Relaxed structures from a DFT study of Cd on B's site in Al7BN8 (Cm)

They can include metastable forms and reference structures, such as a clean host or a free molecule. Learned potentials proposed many of the starting structures, and made any amorphous part.

A periodic cell (Al42B5CdN48, charge -1), relaxed in r2SCAN with forces of up to 0.12 eV/Å left:
96
Lattice="9.7657 0 0.0055 4.8829 -9.1373 0.0027 -0.0177 0 -10.5579" pbc="T T T"
Al 5.003 -6.078 -10.538
N 12.901 -6.088 -10.536
N 8.019 -3.051 -10.54
Al 9.887 -3.058 -10.534
Al 0.01 0 -10.549
N 3.116 0 -10.518
Al 5.002 0.001 -10.542
Al 7.377 -7.569 -9.706
N 10.412 -7.592 -9.687
Al 12.26 -7.586 -9.673
Al 2.495 -1.57 -9.709
Al 7.377 -1.553 -9.676
N 5.529 -1.544 -9.691
N 5.485 -7.625 -9.632
Al 2.486 -4.614 -9.634
N 10.367 -4.6 -9.62
N 5.484 -4.537 -9.623
Al 7.369 -4.525 -9.631
N 10.369 -1.511 -9.628
N 3.209 -1.835 -8.05
N 8.091 -7.302 -8.047
Al 4.844 -7.574 -7.87
Al 9.909 -7.556 -7.897
Al 5.027 -1.58 -7.901
Al 9.726 -1.563 -7.866
N 12.711 -7.47 -7.815
N 3.024 -4.777 -7.786
Al 4.932 -4.581 -7.847
Al 9.815 -4.556 -7.844
N 7.907 -4.362 -7.784
N 7.828 -1.669 -7.818
N 5.215 -9.136 -7.017
N 5.536 -6.099 -6.999
N 10.601 -6.059 -6.99
B 12.207 -6.093 -7.01
Al 7.383 -5.998 -7.001
Al 2.5 -3.14 -7.005
N 5.718 -3.077 -6.992
B 7.323 -3.047 -7.012
N 10.419 -3.037 -6.996
Cd 2.527 0 -7.036
N 5.484 0 -6.992
Al 7.39 -0.002 -6.969
N 12.764 -6.1 -5.387
N 7.881 -3.039 -5.39
Al 4.888 -6.101 -5.276
N 8.001 -6.095 -5.253
Al 9.884 -6.089 -5.253
N 3.118 -3.043 -5.257
Al 5.001 -3.049 -5.255
Al 9.77 -3.037 -5.274
Al 0.022 0.001 -5.225
Al 4.939 0 -5.189
N 7.92 -0.001 -5.197
N 3.123 -0.001 -4.917
Al 2.501 -4.552 -4.376
N 5.503 -4.599 -4.361
Al 7.383 -4.586 -4.373
N 10.386 -4.539 -4.359
N 5.485 -7.596 -4.342
Al 7.379 -7.558 -4.271
N 10.407 -7.594 -4.324
Al 12.258 -7.622 -4.334
Al 2.496 -1.581 -4.274
N 5.524 -1.543 -4.327
Al 7.375 -1.517 -4.337
N 10.368 -1.54 -4.34
Al 4.956 -7.622 -2.562
Al 9.837 -7.588 -2.566
Al 4.959 -4.564 -2.587
Al 9.841 -4.573 -2.585
Al 4.954 -1.55 -2.568
Al 9.841 -1.514 -2.56
N 12.81 -7.741 -2.495
N 7.922 -7.436 -2.453
N 7.928 -4.675 -2.54
N 3.046 -4.465 -2.542
N 3.038 -1.704 -2.456
N 7.93 -1.399 -2.498
N 5.705 -6.082 -1.734
B 7.356 -6.071 -1.708
N 10.434 -6.075 -1.709
Al 12.273 -6.088 -1.697
B 2.474 -3.069 -1.71
N 5.551 -3.061 -1.712
Al 7.389 -3.052 -1.701
N 10.588 -3.054 -1.732
N 0.678 0.001 -1.714
Al 2.518 -0.001 -1.703
N 5.706 0.001 -1.745
B 7.353 -0.002 -1.716
N 7.865 -6.038 -0.171
N 2.982 -3.101 -0.174
N 7.899 -0.001 -0.127
Al 9.765 -6.089 0.004
Al 4.881 -3.049 0.002

A periodic cell (Al42B5CdN48, charge +1), relaxed in r2SCAN with forces of up to 0.12 eV/Å left:
96
Lattice="9.7657 0 0.0055 4.8829 -9.1373 0.0027 -0.0177 0 -10.5579" pbc="T T T"
Al 5 -6.076 -10.543
N 12.898 -6.095 -10.533
Al 9.882 -3.064 -10.537
N 8.014 -3.046 -10.537
Al 0.004 -0.001 -10.55
N 3.114 -0.001 -10.513
Al 4.999 -0.002 -10.541
Al 7.37 -7.567 -9.728
N 10.399 -7.592 -9.673
Al 12.26 -7.59 -9.679
Al 2.487 -1.571 -9.73
N 5.515 -1.55 -9.68
Al 7.374 -1.553 -9.68
N 5.482 -7.628 -9.635
Al 2.486 -4.62 -9.64
N 10.367 -4.599 -9.616
N 5.484 -4.541 -9.621
Al 7.37 -4.521 -9.635
N 10.366 -1.512 -9.63
N 8.06 -7.301 -8.045
N 3.178 -1.842 -8.048
Al 9.902 -7.552 -7.893
Al 4.855 -7.548 -7.888
Al 5.022 -1.587 -7.898
Al 9.73 -1.59 -7.884
N 12.716 -7.493 -7.806
N 3.027 -4.792 -7.786
Al 4.94 -4.58 -7.85
Al 9.82 -4.56 -7.846
N 7.906 -4.35 -7.781
N 7.825 -1.655 -7.807
N 5.531 -6.098 -6.994
N 10.599 -6.07 -6.985
B 12.216 -6.08 -6.982
Al 7.379 -5.976 -6.988
Al 2.494 -3.161 -6.989
N 5.712 -3.071 -6.991
B 7.332 -3.05 -6.996
N 10.414 -3.042 -6.991
N 0.355 -0.001 -7.013
Cd 2.572 -0.002 -7.04
N 5.436 -0.001 -6.988
Al 7.342 -0.005 -6.968
N 12.753 -6.098 -5.391
N 7.87 -3.037 -5.394
Al 4.888 -6.096 -5.268
N 8 -6.097 -5.251
N 3.117 -3.041 -5.254
Al 9.769 -3.041 -5.264
Al 4.921 -9.136 -5.18
Al 9.811 -9.136 -5.177
Al 9.884 -6.088 -5.243
Al 5.002 -3.052 -5.247
N 7.93 0 -5.219
N 3.086 0 -4.916
N 5.499 -4.599 -4.358
Al 7.379 -4.588 -4.363
Al 2.497 -4.548 -4.364
N 10.379 -4.541 -4.355
N 5.481 -7.591 -4.334
N 10.399 -7.604 -4.325
Al 12.263 -7.621 -4.329
Al 7.374 -7.538 -4.25
Al 2.489 -1.598 -4.254
N 5.512 -1.534 -4.328
Al 7.379 -1.514 -4.331
N 10.363 -1.546 -4.333
Al 9.843 -7.588 -2.552
Al 4.958 -4.564 -2.58
Al 9.841 -4.574 -2.575
Al 4.959 -1.55 -2.553
N 12.807 -7.746 -2.498
Al 4.955 -7.62 -2.55
N 7.926 -4.677 -2.536
N 3.044 -4.465 -2.541
N 3.039 -1.706 -2.45
Al 9.839 -1.519 -2.548
N 7.926 -1.393 -2.501
N 7.923 -7.436 -2.445
N 5.707 -6.082 -1.734
B 7.358 -6.063 -1.707
N 10.437 -6.076 -1.708
Al 12.275 -6.087 -1.696
B 2.473 -3.071 -1.708
N 5.553 -3.063 -1.71
Al 7.391 -3.051 -1.7
N 10.59 -3.055 -1.728
N 0.675 -0.001 -1.71
Al 2.519 0 -1.698
N 5.703 0.001 -1.74
B 7.348 -0.001 -1.72
N 7.868 -6.038 -0.17
N 2.983 -3.106 -0.171
N 7.885 -0.004 -0.132
Al 9.767 -6.081 0.001
Al 4.882 -3.059 -0.002

A periodic cell (Al42B5CdN48, atomic moments summing to 0.7 μB), relaxed in r2SCAN with forces of up to 0.15 eV/Å left:
96
Lattice="9.7657 0 0.0055 4.8829 -9.1373 0.0027 -0.0177 0 -10.5579" pbc="T T T"
Al 5.005 -6.078 -10.546
N 12.903 -6.094 -10.538
Al 9.887 -3.062 -10.542
N 8.019 -3.048 -10.541
N 3.116 -0.001 -10.518
Al 5.002 -0.001 -10.545
Al 7.376 -7.566 -9.725
N 10.408 -7.592 -9.683
Al 12.26 -7.591 -9.684
Al 2.491 -1.573 -9.73
Al 7.374 -1.551 -9.688
N 5.522 -1.548 -9.686
N 5.487 -7.631 -9.637
Al 2.486 -4.62 -9.642
N 10.368 -4.599 -9.62
N 5.485 -4.541 -9.624
Al 7.369 -4.523 -9.638
N 10.369 -1.509 -9.632
N 8.065 -7.305 -8.045
N 3.179 -1.837 -8.049
Al 4.852 -7.542 -7.892
Al 9.899 -7.549 -7.905
Al 4.936 -4.582 -7.852
Al 5.016 -1.59 -7.907
Al 9.727 -1.596 -7.888
N 12.719 -7.492 -7.809
N 3.027 -4.79 -7.79
Al 9.817 -4.558 -7.848
N 7.908 -4.352 -7.787
N 7.828 -1.651 -7.814
N 5.537 -6.098 -6.996
N 10.602 -6.067 -6.993
B 12.212 -6.092 -6.999
Al 7.381 -5.981 -6.996
Al 2.496 -3.161 -6.998
N 5.716 -3.072 -6.997
B 7.327 -3.047 -7.006
N 10.418 -3.04 -6.993
N 0.341 -0.001 -7.017
Cd 2.582 0 -7.04
N 5.436 -0.001 -6.994
Al 7.337 -0.003 -6.971
N 12.761 -6.102 -5.39
N 7.877 -3.037 -5.394
Al 4.886 -6.095 -5.273
N 8.004 -6.095 -5.256
Al 9.887 -6.088 -5.251
Al 5.004 -3.051 -5.254
N 3.12 -3.045 -5.259
Al 9.767 -3.044 -5.27
Al 0.033 0 -5.184
Al 4.927 -0.001 -5.181
N 7.931 -0.001 -5.222
N 3.092 0 -4.925
Al 2.501 -4.554 -4.372
N 5.504 -4.598 -4.362
Al 7.384 -4.586 -4.37
N 10.386 -4.541 -4.36
N 5.485 -7.59 -4.342
N 10.402 -7.603 -4.33
Al 12.26 -7.621 -4.335
Al 7.375 -7.542 -4.26
Al 2.492 -1.597 -4.263
N 5.518 -1.536 -4.332
Al 7.377 -1.518 -4.339
N 10.368 -1.548 -4.34
Al 4.957 -7.621 -2.559
Al 9.843 -7.588 -2.562
Al 4.962 -4.564 -2.586
Al 9.844 -4.576 -2.583
Al 4.958 -1.551 -2.564
Al 9.841 -1.518 -2.556
N 12.812 -7.747 -2.502
N 7.927 -7.438 -2.453
N 7.931 -4.676 -2.542
N 3.049 -4.466 -2.544
N 3.042 -1.705 -2.456
N 7.93 -1.395 -2.506
N 5.711 -6.084 -1.737
B 7.361 -6.068 -1.711
N 10.439 -6.077 -1.711
Al 12.276 -6.09 -1.702
B 2.477 -3.074 -1.713
N 5.556 -3.062 -1.714
Al 7.392 -3.052 -1.705
N 10.592 -3.055 -1.734
N 0.68 0 -1.717
Al 2.52 -0.002 -1.706
N 5.705 -0.001 -1.745
B 7.349 -0.003 -1.724
N 7.869 -6.037 -0.173
N 2.985 -3.106 -0.174
N 7.894 -0.003 -0.133
Al 9.768 -6.085 -0.002
Al 4.884 -3.056 -0.005
Al 0.022 -0.002 -0.001

A periodic cell (Al42B5CdN48, charge -3), relaxed in r2SCAN with forces of up to 0.28 eV/Å left:
96
Lattice="9.7657 0 0.0055 4.8829 -9.1373 0.0027 -0.0177 0 -10.5579" pbc="T T T"
Al 5.001 -6.081 -10.552
Al 4.885 -9.131 -10.544
N 7.98 -9.128 -10.488
N 8 -3.059 -10.517
Al 9.869 -3.043 -10.529
Al 4.981 -0.015 -10.534
Al 7.377 -7.557 -9.694
N 10.406 -7.598 -9.701
Al 12.262 -7.592 -9.737
Al 2.491 -4.614 -9.699
Al 2.488 -1.553 -9.662
N 5.513 -1.556 -9.667
N 5.488 -7.618 -9.622
N 10.367 -4.593 -9.635
N 5.491 -4.547 -9.616
Al 7.373 -4.54 -9.62
Al 7.363 -1.567 -9.64
N 10.362 -1.504 -9.608
N 8.082 -7.306 -8.031
N 3.198 -1.808 -7.995
Al 4.831 -7.561 -7.864
Al 9.909 -7.554 -7.908
N 12.706 -7.481 -7.888
N 3.024 -4.759 -7.865
Al 9.819 -4.554 -7.855
Al 5.02 -1.575 -7.875
Al 9.721 -1.561 -7.85
Al 4.929 -4.59 -7.841
N 7.909 -4.363 -7.774
N 7.826 -1.673 -7.787
B 12.215 -6.089 -7.076
N 5.197 -9.131 -7.009
Cd 7.396 -9.119 -6.989
N 10.375 -9.126 -6.983
Al 12.286 -9.107 -6.95
N 5.532 -6.098 -6.971
N 10.585 -6.055 -7.028
Al 7.379 -5.998 -6.976
Al 2.511 -3.165 -6.985
N 5.717 -3.077 -6.981
B 7.329 -3.044 -6.987
N 10.425 -3.039 -6.994
N 12.736 -6.102 -5.603
N 7.898 -3.033 -5.381
Al 9.924 -6.09 -5.256
Al 9.798 -3.048 -5.257
Al 4.895 -9.134 -5.207
Al 9.859 -9.125 -5.165
N 12.798 -9.093 -5.164
Al 4.829 -6.106 -5.214
N 8.025 -6.098 -5.242
N 3.12 -3.089 -5.227
Al 5 -3.055 -5.239
N 3.154 -0.013 -4.901
N 5.523 -7.622 -4.352
N 5.533 -4.585 -4.365
Al 7.399 -4.591 -4.354
N 10.413 -4.546 -4.355
Al 7.401 -7.566 -4.251
N 10.439 -7.585 -4.318
Al 2.574 -4.689 -4.287
Al 2.509 -1.601 -4.252
N 5.529 -1.547 -4.316
Al 7.383 -1.498 -4.32
N 10.375 -1.54 -4.332
Al 12.335 -7.484 -4.248
Al 4.86 -7.552 -2.593
Al 9.886 -7.601 -2.556
Al 4.864 -4.636 -2.612
Al 9.89 -4.563 -2.575
Al 4.938 -1.575 -2.553
N 7.961 -4.692 -2.525
N 7.924 -1.473 -2.485
Al 9.829 -1.489 -2.547
N 12.755 -7.962 -2.389
N 7.958 -7.431 -2.437
N 2.985 -4.241 -2.433
N 3.028 -1.629 -2.43
Al 12.366 -6.09 -1.899
N 5.541 -9.092 -1.713
Al 7.384 -9.096 -1.688
N 5.756 -6.084 -1.713
B 7.382 -6.069 -1.704
N 10.482 -6.076 -1.724
N 5.534 -3.107 -1.716
Al 7.375 -3.098 -1.692
B 2.474 -2.995 -1.677
N 10.56 -3.006 -1.706
N 5.676 -0.052 -1.717
B 7.346 -0.083 -1.684
N 7.897 -6.039 -0.155
N 12.922 -6.09 -0.058
N 2.98 -3.047 -0.124
N 7.895 -0.056 -0.081
Al 9.798 -6.087 -0.024
Al 4.877 -3.059 0

A periodic cell (Al42B5CdN48, charge -2, atomic moments summing to 0.4 μB), relaxed in r2SCAN with forces of up to 0.19 eV/Å left:
96
Lattice="9.7657 0 0.0055 4.8829 -9.1373 0.0027 -0.0177 0 -10.5579" pbc="T T T"
Al 4.888 -9.133 -10.548
N 7.987 -9.132 -10.504
Al 5.001 -6.079 -10.549
N 8.009 -3.057 -10.53
Al 9.878 -3.05 -10.535
Al 4.989 -0.008 -10.542
Al 7.377 -7.561 -9.705
N 10.409 -7.597 -9.698
Al 12.26 -7.587 -9.712
Al 2.487 -4.614 -9.673
Al 2.489 -1.561 -9.689
N 5.518 -1.551 -9.681
Al 7.367 -1.563 -9.661
N 5.486 -7.62 -9.629
N 10.365 -4.596 -9.632
N 5.486 -4.543 -9.622
Al 7.37 -4.534 -9.629
N 10.362 -1.506 -9.62
N 8.085 -7.302 -8.042
N 3.2 -1.82 -8.024
Al 4.835 -7.566 -7.87
Al 9.908 -7.555 -7.908
N 12.707 -7.476 -7.858
Al 9.817 -4.556 -7.853
Al 5.021 -1.576 -7.891
Al 9.721 -1.563 -7.861
N 3.023 -4.768 -7.834
Al 4.929 -4.585 -7.847
N 7.907 -4.361 -7.782
N 7.825 -1.671 -7.805
N 5.202 -9.133 -7.016
Cd 7.401 -9.127 -7.014
N 10.37 -9.131 -6.989
Al 12.278 -9.123 -6.96
N 5.532 -6.099 -6.986
N 10.591 -6.057 -7.013
B 12.211 -6.091 -7.047
Al 7.38 -5.996 -6.992
Al 2.504 -3.154 -7
N 5.715 -3.076 -6.99
B 7.324 -3.044 -7.003
N 10.42 -3.039 -6.998
N 12.747 -6.1 -5.516
N 7.887 -3.036 -5.387
N 8.012 -6.096 -5.251
Al 9.903 -6.088 -5.258
Al 4.997 -3.051 -5.251
Al 9.782 -3.041 -5.269
Al 9.842 -9.13 -5.177
N 12.797 -9.113 -5.18
Al 4.857 -6.104 -5.247
N 3.115 -3.067 -5.245
Al 0.014 0 -5.219
N 3.139 -0.005 -4.913
N 5.503 -7.612 -4.353
N 5.514 -4.59 -4.367
Al 7.388 -4.589 -4.366
N 10.4 -4.541 -4.36
Al 7.389 -7.561 -4.264
N 10.426 -7.588 -4.325
Al 12.3 -7.552 -4.291
Al 2.537 -4.618 -4.337
Al 2.503 -1.589 -4.265
N 5.527 -1.546 -4.325
Al 7.379 -1.507 -4.33
N 10.372 -1.541 -4.339
Al 4.908 -7.586 -2.582
Al 9.862 -7.596 -2.564
Al 4.91 -4.603 -2.603
Al 9.865 -4.569 -2.583
Al 4.944 -1.564 -2.564
Al 9.834 -1.5 -2.557
N 7.944 -4.685 -2.535
N 3.011 -4.33 -2.482
N 7.926 -1.44 -2.492
N 12.78 -7.877 -2.432
N 7.941 -7.433 -2.449
N 3.031 -1.662 -2.445
Al 12.325 -6.091 -1.808
N 5.549 -9.111 -1.716
Al 7.391 -9.115 -1.696
N 5.731 -6.083 -1.725
B 7.373 -6.068 -1.71
N 10.463 -6.077 -1.723
N 5.54 -3.087 -1.719
Al 7.38 -3.076 -1.697
B 2.474 -3.031 -1.698
N 10.569 -3.029 -1.723
N 5.686 -0.029 -1.734
B 7.349 -0.048 -1.701
N 7.884 -6.038 -0.167
N 2.98 -3.072 -0.151
N 7.896 -0.033 -0.101
Al 9.785 -6.089 -0.016
N 12.919 -6.088 -0.029
Al 4.878 -3.055 -0.003

A periodic cell (Al105B14CdN120, charge -1), relaxed in r2SCAN:
240
Lattice="9.7746 -9.1373 5.2844 -9.7746 -9.1373 -5.2844 4.8652 -9.1373 -10.5552" pbc="T T T"
N -1.696 -20.13 -13.332
N -1.696 -16.42 -13.333
Al -4.93 -16.691 -13.159
Al 0.043 -22.863 -13.124
Al 0.042 -13.687 -13.124
N 0.847 -21.352 -12.273
Cd -2.393 -18.275 -12.321
N 0.561 -18.275 -12.269
N -4.249 -15.22 -12.277
N 0.847 -15.198 -12.273
Al -2.402 -15.117 -12.274
N 2.987 -21.328 -10.669
N 2.987 -15.222 -10.668
N -1.923 -12.176 -10.669
Al -4.912 -15.235 -10.56
Al -0.029 -12.183 -10.554
N 3.117 -24.36 -10.534
Al 0.113 -21.317 -10.53
Al 4.876 -21.326 -10.546
Al 0.021 -18.274 -10.463
N 3.106 -18.275 -10.533
N -1.772 -15.234 -10.531
Al 0.114 -15.232 -10.53
Al 4.875 -15.224 -10.546
N 3.117 -12.189 -10.534
Al 4.867 -9.137 -10.535
N -1.792 -18.275 -10.187
Al 2.453 -10.704 -9.653
N 5.482 -25.902 -9.632
Al 2.477 -22.871 -9.641
N 5.493 -22.822 -9.627
N 0.644 -19.804 -9.61
Al 2.503 -19.779 -9.633
N 5.477 -19.82 -9.628
Al 2.503 -16.771 -9.633
N -4.304 -16.727 -9.627
N 0.644 -16.745 -9.61
N 5.476 -16.73 -9.628
N -4.284 -13.736 -9.642
Al -2.402 -13.733 -9.639
N 0.595 -13.678 -9.633
Al 2.477 -13.679 -9.641
N 5.493 -13.728 -9.628
N 0.582 -10.685 -9.642
N 5.482 -10.648 -9.632
Al -2.414 -16.687 -9.543
Al 4.936 -22.843 -7.853
Al -4.818 -13.698 -7.863
Al 0.055 -13.722 -7.854
Al 4.936 -13.707 -7.853
Al -4.817 -10.67 -7.862
Al 4.845 -10.721 -7.875
Al 0.077 -10.645 -7.852
N 3.02 -22.952 -7.802
N 7.9 -22.613 -7.775
N 7.909 -19.898 -7.794
Al 0.06 -19.819 -7.846
Al 4.942 -19.782 -7.846
Al 9.824 -19.803 -7.846
N 3.031 -19.669 -7.788
N 3.031 -16.881 -7.788
Al 4.943 -16.768 -7.846
Al 0.059 -16.73 -7.846
N 7.909 -16.652 -7.794
Al 9.824 -16.747 -7.846
N 7.9 -13.936 -7.776
N -1.856 -13.828 -7.795
N 3.02 -13.598 -7.802
N -6.734 -10.782 -7.813
N 2.953 -10.849 -7.814
N -1.846 -10.533 -7.798
N 2.953 -7.426 -7.814
N -1.863 -16.573 -7.72
N 0.648 -21.325 -6.977
Al 2.487 -21.317 -6.975
N 5.686 -21.31 -7.011
B 7.333 -21.302 -7.01
N 10.417 -21.313 -6.984
N 0.803 -18.275 -7.01
B 2.444 -18.275 -6.996
N 5.53 -18.275 -6.983
Al 7.368 -18.275 -6.97
N 10.582 -18.275 -7.002
N -4.079 -15.227 -7.003
B -2.433 -15.237 -6.968
N 0.648 -15.225 -6.977
Al 2.488 -15.234 -6.975
N 5.686 -15.24 -7.011
B 7.333 -15.247 -7.01
N 10.417 -15.237 -6.984
Al 7.373 -12.296 -6.99
B -7.31 -12.21 -7.012
N -4.227 -12.185 -7.007
Al -2.387 -12.182 -6.983
N 0.791 -12.195 -7.009
B 2.414 -12.181 -7.014
N 5.525 -12.192 -6.993
N -4.062 -9.137 -7.025
B -2.422 -9.137 -7.005
N 0.688 -9.137 -6.999
Al 2.559 -9.138 -6.976
N 5.17 -9.138 -7.021
N -6.787 -12.22 -5.487
N 2.969 -18.275 -5.398
N 12.735 -18.275 -5.375
N -1.918 -15.217 -5.364
N 7.851 -15.236 -5.385
N 2.959 -12.177 -5.398
N -1.869 -9.137 -5.422
N 2.959 -6.097 -5.398
N 3.13 -21.32 -5.252
Al 5.008 -21.32 -5.252
Al 4.87 -18.275 -5.269
Al 9.874 -18.275 -5.251
Al -0.017 -15.227 -5.264
N 3.13 -15.23 -5.252
Al 5.008 -15.229 -5.252
Al 9.745 -15.229 -5.269
Al -4.884 -12.176 -5.289
N -1.751 -12.194 -5.258
Al 0.117 -12.194 -5.253
Al 4.862 -12.177 -5.276
Al -4.739 -9.138 -5.261
Al 0.024 -9.138 -5.287
Al 0.116 -6.08 -5.254
Al 0.119 -18.275 -5.249
N 8.003 -18.275 -5.247
N 8.003 -12.178 -5.247
N -6.632 -9.137 -5.25
N 3.031 -9.137 -5.191
Al 4.892 -9.137 -5.21
N 0.606 -19.822 -4.352
Al 2.489 -19.829 -4.364
N 5.493 -19.772 -4.355
Al 7.375 -19.765 -4.354
Al -2.395 -16.782 -4.353
N 5.493 -16.777 -4.355
Al 7.375 -16.785 -4.354
N 0.607 -16.727 -4.352
Al 2.49 -16.72 -4.363
N 10.356 -16.727 -4.358
Al 12.227 -16.708 -4.369
Al -2.404 -13.663 -4.353
N 0.612 -13.733 -4.352
Al 2.49 -13.734 -4.374
N 5.49 -13.675 -4.358
Al 7.372 -13.679 -4.355
Al -7.268 -10.702 -4.445
N -4.207 -10.682 -4.402
Al -2.35 -10.682 -4.388
Al -7.268 -7.572 -4.446
N -4.208 -7.593 -4.402
Al -2.351 -7.593 -4.389
N 0.611 -4.541 -4.352
Al 2.49 -4.541 -4.374
N -4.291 -13.675 -4.349
N 10.37 -13.734 -4.349
N 5.47 -10.685 -4.343
Al 7.361 -10.725 -4.258
N 0.579 -10.648 -4.343
Al 2.453 -10.642 -4.34
N 0.579 -7.627 -4.344
Al 2.452 -7.632 -4.341
Al 0.076 -16.764 -2.571
Al 9.851 -16.767 -2.568
Al 4.957 -16.741 -2.578
Al 0.074 -13.693 -2.578
Al 4.956 -13.713 -2.579
Al 9.828 -13.691 -2.569
Al -4.742 -10.726 -2.629
Al 0.053 -10.669 -2.565
Al 4.94 -10.65 -2.562
Al 0.053 -7.605 -2.565
Al 4.94 -7.623 -2.563
Al -4.743 -7.55 -2.629
Al 0.074 -4.582 -2.578
N -1.843 -16.879 -2.511
N 7.928 -16.878 -2.514
N 3.041 -16.63 -2.528
N 3.038 -13.812 -2.54
N -1.838 -13.583 -2.517
N 7.918 -13.584 -2.511
N -1.861 -10.777 -2.517
N 3.026 -10.534 -2.505
N 3.026 -7.74 -2.505
N -1.861 -7.498 -2.517
N -1.839 -4.692 -2.517
N 3.038 -4.462 -2.539
N 7.912 -10.838 -2.436
N 0.662 -18.275 -1.702
Al 2.507 -18.275 -1.702
Al -2.383 -15.229 -1.703
N 0.819 -15.223 -1.741
B 2.465 -15.202 -1.728
N 5.547 -15.225 -1.723
Al 7.387 -15.229 -1.699
N 10.565 -15.217 -1.724
B 12.188 -15.231 -1.73
B -2.422 -12.206 -1.701
N 0.657 -12.181 -1.71
Al 2.497 -12.182 -1.698
N 5.695 -12.184 -1.719
B 7.341 -12.174 -1.684
Al -2.427 -9.137 -1.698
N 0.817 -9.137 -1.73
B 2.448 -9.137 -1.708
N 5.541 -9.137 -1.707
Al 7.383 -9.137 -1.686
B -2.422 -6.069 -1.701
N 0.657 -6.093 -1.71
Al 2.497 -6.092 -1.698
N 0.819 -3.052 -1.741
Al -2.383 -3.046 -1.703
N 2.988 -15.192 -0.203
N 7.856 -12.194 -0.08
N 2.98 -9.137 -0.113
Al 0.128 -15.222 0.018
Al 4.89 -15.236 -0.005
N 8.024 -15.218 0.026
N 3.131 -12.176 0.029
Al 5.008 -12.185 0.034
Al 9.757 -12.186 0.02
Al 0.122 -9.137 0.023
Al 4.88 -9.137 0.01
N 8.016 -9.137 0.044
N 3.131 -6.099 0.029
Al 5.008 -6.09 0.034
Al 0.128 -3.053 0.017
Al 2.509 -13.673 0.918
N 5.483 -13.738 0.936
Al 7.371 -13.748 0.932
Al 2.495 -10.686 0.921
N 5.498 -10.635 0.931
Al 7.38 -10.63 0.931
Al 2.495 -7.588 0.921
N 5.498 -7.64 0.931
Al 2.509 -4.602 0.918
Al 9.851 -10.648 2.713
N 7.931 -10.533 2.773
B 7.347 -9.137 3.576
